First-principles data

a Pbcn TiO₂ (001) slab model (α-PbO₂ prototype, 10 cation layers, no substrate) (clean slab, indexed to a 4.5 × 5.5 × 4.9 Å bulk cell) was studied in r2SCAN on r2SCAN+rVV10 geometries (remark: not checked against measurements; these methods wrongly put other TiO2 phases below rutile), where its energy above the bulk P42/mnm rutile phase equals 185.1 meV per cation and its excess energy of the underlying bulk polymorph over bulk rutile (P42/mnm) equals -19.5 meV per cation.